First-principles data

Crystal	Symmetry	Method	Elastic constant (C44) [GPa]	Elastic constant (C55) [GPa]	Elastic constant (C66) [GPa]	Elastic constant (C14) [GPa]	Elastic constant (C15) [GPa]	Elastic constant (C16) [GPa]
C10H8CoN8O2	P-1	r2SCAN+rVV10	21.7	11.0	13.4	6.7	-1.3	-0.5